- Ca3PdIn3Ga2 in P-62m, #189, element: H: DFT (r2SCAN) average binding energy per inserted H atom 0.38 eV
- LaYCu2Ge2 in P-3m1, element: H: DFT (r2SCAN) average binding energy per inserted H atom 0.32 eV
- Ti2FeCu2 in I4/mmm, element: H: DFT (r2SCAN) average binding energy per inserted H atom 0.19 eV